DFT results

* Au3SBr (R3m): vdW-DF3-opt2 density 9.23 g/cm³, energy above competing phases 123 meV/atom
* Ca2MnOsO6 (P21/m): r2SCAN density 6.19 g/cm³, cohesive energy 5.58 eV/atom, states at Fermi level 0.023 per eV per atom
* Li4SnS3 (R-3m): r2SCAN density 2.79 g/cm³, energy above competing phases 53 meV/atom, cohesive energy 3.50 eV/atom
* NaLiSiO3 (Cc): r2SCAN density 2.64 g/cm³, energy above competing phases 4 meV/atom, cohesive energy 5.28 eV/atom
* Bi$_{2}$Tc$_{2}$Ba (I4/mmm, tetragonal): r²SCAN+rVV10 density 9.39 g/cm³, energy above competing phases 500 meV/atom, cohesive energy 4.11 eV/atom, states at Fermi level 0.58 per eV per atom
* ZrSiB (P6$_{3}$/mmc, hexagonal): r2SCAN density 5.48 g/cm³, energy above competing phases 296 meV/atom, cohesive energy 6.08 eV/atom, states at Fermi level 0.56 per eV per atom
* PtGdAs (P6$_{3}$mc, hexagonal): r2SCAN density 11.45 g/cm³, energy above competing phases 11 meV/atom, cohesive energy 5.54 eV/atom, states at Fermi level 0.23 per eV per atom
* Sc3IrAl3Si2 (P-62m): PBE density 4.97 g/cm³, energy above competing phases -64 meV/atom, cohesive energy 5.21 eV/atom, states at Fermi level 0.30 per eV per atom
* Tl$_{10}$Cd$_{2}$Cs$_{3}$ (I4mm, tetragonal): r2SCAN density 8.20 g/cm³, energy above competing phases 26 meV/atom, cohesive energy 1.78 eV/atom, states at Fermi level 0.55 per eV per atom
* CaTh2NbSn5 (Cmcm): r2SCAN density 8.21 g/cm³, energy above competing phases 74 meV/atom, cohesive energy 4.58 eV/atom, states at Fermi level 0.37 per eV per atom
* Mo$_{2}$TaCuS$_{6}$ (P6$_{3}$/mcm, hexagonal): r²SCAN+rVV10 density 6.19 g/cm³, energy above competing phases 18 meV/atom, cohesive energy 5.26 eV/atom
* strontium peroxide (SrO$_{2}$) (I4/mmm, tetragonal): r2SCAN density 4.76 g/cm³, energy above competing phases 9 meV/atom, cohesive energy 4.58 eV/atom [experimental value: density = 4.71 g/cm³ (tetragonal, X-ray density)]
* Fe$_{2}$Li$_{2}$Sb$_{3}$O$_{12}$ (P2, monoclinic): r2SCAN density 5.44 g/cm³, energy above competing phases 54 meV/atom, cohesive energy 4.50 eV/atom
* Ga$_{4}$Eu (I4/mmm, tetragonal): PBE density 6.87 g/cm³, energy above competing phases -36 meV/atom, cohesive energy 2.93 eV/atom, states at Fermi level 0.32 per eV per atom
* HfSe$_{2}$S$_{3}$ (Cmcm, orthorhombic): r²SCAN+rVV10 density 4.97 g/cm³, energy above competing phases 99 meV/atom, cohesive energy 4.38 eV/atom
* TaBaS$_{3}$ (P6$_{3}$/mmc, hexagonal): r²SCAN+rVV10 density 5.93 g/cm³, cohesive energy 5.74 eV/atom, states at Fermi level 0.22 per eV per atom [experimental value: density = 5.8 g/cm³ (hexagonal, BaVS3 type)]